Simulation summary

Mg3Cu2Rh (space group No. 123) / r2SCAN / mean atomic volume: 15.1 Å³/atom